Calculated properties

Compound, Case, Theory, Remark, log₁₀ of the surface reaction rate constant k (s⁻¹) from the adsorbed state at 25 °C, log₁₀ of the surface reaction rate constant k (s⁻¹) from the adsorbed state at 250 °C
α-cristobalite SiO2(101) surface with 4.9 single silanols/nm², "etch step (*NH)(*O)2SiF + HF(g) + HF(g) → (*NH)(*O)SiF2 + *OH + HF(g) (HF breaking the Si-O back bond, with a second HF as the proton's relay; NH in place of one of the site's O neighbours), 1.63 nm² cell", transition-state theory on rev-vdW-DF2//r2SCAN+rVV10, r2SCAN+rVV10 missed its lab check on barriers; a higher saddle may lie on the way, -12.1, -1.9